Simulation summary

An O atom (bonded to 2 In, 1 Ga and 1 Zn at 1.94 to 2.35 Å) in a-InGaZnO4 (cooling rate 3 K/ps) (defect-free, quenched sample 5) was studied in r2SCAN (remark: such values missed their lab check; a learned potential made the glass), where its oxygen-17 quadrupolar coupling C_Q equals 2.42 MHz and its electric field gradient asymmetry parameter equals 0.70.